Computed values

[DFT-HSE06] CaCu3Ge4O12 (Im-3): bulk modulus K = 238 GPa